| Compound | Symmetry | Theory | Static dielectric constant |
|---|---|---|---|
| Gd(SO4)Cl | P21/c | r2SCAN and HSE06 | 12.1 |
| Mg₂InPN₄ | No. 31 | r2SCAN | 9.2 |
| Sr₆CdZr(BO₃)₆ | No. 148 | r2SCAN | 12.1 |
| HgCd3S4 | Pmn21 | r2SCAN and r2SCAN+rVV10 | 10.6 |
| PbNiF₆ | No. 148 | r2SCAN+U and HSE06 | 5.9 |
| NaSb3F10 | P63 | r2SCAN | 11.1 |
| Ca₂La₃Sb₃O₁₄ | No. 166 | r2SCAN | 16.5 |
| CuGaSnS4 | I-4 | r2SCAN | 9.9 |